Calculated properties

DFT (r2SCAN) predicts that GaN in the wurtzite structure with 4.17% of its cations and 4.17% of its nitrogen atoms removed to form compensating vacancies (homogeneous ferroelectric switching via the layered hexagonal (h-BN-like) state, Ga₄₆N₄₆ supercell, zero external stress) has a ½ΔP on switching, c-axis component of 121.2 μC/cm².

DFT (PBEsol) predicts that w-AlN:B with B at 8.33% of cation sites (Al₄₄B₄N₄₈ SQS (one configuration), (0001) film strained biaxially by -2%, homogeneous +P to -P or reverse switching through the layered hexagonal structure) has a ½ΔP on switching, c-axis component of 147.6 μC/cm².

DFT (LDA) gives w-GaN:B with B at 16.7% of cation sites (Ga₄₀B₈N₄₈ SQS (one configuration), (0001) film strained biaxially by -3%, homogeneous +P to -P or reverse switching through the layered hexagonal structure) a ½ΔP on switching, c-axis component of 157.4 μC/cm².

r2SCAN+rVV10 gives wurtzite AlN with Y on 4.17% of the cation sites (stress-free, one quasi-random Al46Y2N48 cell, uniform polarization reversal through the layered hexagonal structure) a ½ΔP on switching, c-axis component of 131.5 μC/cm², a mean anion shift relative to the cation sublattice of 1.175 Å and an effective anion charge averaged over the switching path of -2.97 e.

r2SCAN+rVV10 gives wurtzite-type ZnO ((0001) layer under equibiaxial strain of +2%, domain-wall-free polarity inversion through the h-BN-like layered structure) a ½ΔP on switching, c-axis component of 76.7 μC/cm², a mean anion shift relative to the cation sublattice of 1.109 Å and an effective anion charge averaged over the switching path of -2.05 e.